Calculated properties

[DFT-PBEsol] Na2In2Se3Te (C2): static dielectric constant ε0 = 9